LiAg$_{3}$Cl$_{4}$ (space group C2/m, No. 12), constrained to the LiAg$_{3}$Br$_{4}$ lattice by DFT (PBE) -> mean NN distance 2.854 Å, average distance from the Cl site to its 6 nearest neighbors 2.894 Å
SnSiO$_{3}$ (space group Amm2, No. 38) by DFT (PBEsol) -> theoretical band gap 0.90 eV
K2GeF6 (space group P-3m1), -0.5% uniaxial strain along [0001] by DFT (PBEsol) -> elastic strain energy 0.142 meV/atom, stress along the uniaxial loading direction (positive for tension) -0.215 GPa
Fe2PdPt3Ni2 (space group Pmmm) by DFT (PBEsol) -> N(E) within ~0.2 eV of E$_{F}$ 0.818 states/eV per atom, spin polarization ratio near the Fermi energy -54.57 %, largest atomic spin magnetic moment 3.192 μB